When PtBi2TeSe4 in P3m1 is calculated with r²SCAN+D4, the energy of formation is -0.40 eV/atom. When BaS2H2 in P2_1/m is calculated with r²SCAN+rVV10, the energy of formation is -1.11 eV/atom. When Zr3Os2Pt in P-3m1 is calculated with DFT-PBE, the energy of formation is -0.61 eV/atom. When TaCu3TeSe3 in R3m is calculated with DFT-r2SCAN, the energy of formation is -0.53 eV/atom. When NbB2 in R-3m is calculated with DFT-r2SCAN, the energy of formation is -0.68 eV/atom. Measurements on NbB2 (P6/mmm) find a formation enthalpy of -60 kcal/mol, or -0.867 eV/atom (298 K). We ran DFT-PBE on LiSrGa in P-6m2 and found that its energy of formation is -0.23 eV/atom. We ran r²SCAN+rVV10 on BaSeCl6 in R-3m and found that its energy of formation is -1.40 eV/atom. We ran r²SCAN+rVV10 on Rb2CsI6Br in Cm and found that its energy of formation is -1.08 eV/atom. We ran r²SCAN+rVV10 on AgScS2 in P-421m and found that its energy of formation is -1.40 eV/atom. When P2SeS2 in C2 is calculated with r²SCAN+rVV10, the energy of formation is -0.15 eV/atom. When BeTe in F-43m is calculated with r²SCAN+rVV10, the energy of formation is -0.46 eV/atom. We ran r²SCAN+rVV10 on In2PbSe4 in R-3m and found that its energy of formation is -0.65 eV/atom.